Pb2AlNbO6 in Fm-3m, [001]–[110] shear strain: +3.6% by SevenNet-l3i5 (machine-learned potential) → energy relative to the unstrained cell 4.583 meV/atom, shear stress 3.263 GPa
Cs3TaS2Se2 in Fmm2, ε_biax = +2% in the (001) plane, all other strains zero by DFT (PBEsol) → energy relative to the unstrained cell 3.599 meV/atom, mean in-plane stress, positive in tension 0.725 GPa
SnSe2 in I-42d, -1.5% uniaxial strain along [110] by vdW-DF2 (remark: doubtful: it relaxed to a cell whose proportions differ from the given one's by over 8%) → energy relative to the unstrained cell 0.301 meV/atom, uniaxial stress, positive in tension -0.188 GPa
MnCo4Ga3 in R-3m, -3.6% biaxial strain in the (0001) plane, other dimensions held by SevenNet-0 (machine-learned potential) → energy relative to the unstrained cell 50.03 meV/atom, mean in-plane stress, positive in tension -20.80 GPa
Sr4Te3 in R-3m, -1% [11-20] uniaxial strain by HSE06 hybrid DFT → energy relative to the unstrained cell 0.494 meV/atom, uniaxial stress, positive in tension -0.388 GPa
K4SeSO6 in P3m1, -3% (0001) biaxial strain by PET-MAD-S 1.6 (machine-learned potential) → energy relative to the unstrained cell 7.012 meV/atom, mean in-plane stress, positive in tension -2.071 GPa
zinc-blende BP in F-43m, -3.6% (111) biaxial strain by r²SCAN+D3(BJ) → energy relative to the unstrained cell 49.23 meV/atom, mean in-plane stress, positive in tension -19.82 GPa
DyTi2Co2 in I4/mmm, -1.5% [100] uniaxial strain by SevenNet-0 (machine-learned potential) (remark: doubtful: it relaxed to a cell whose proportions differ from the given one's by over 8%) → energy relative to the unstrained cell 1.064 meV/atom, uniaxial stress, positive in tension -1.350 GPa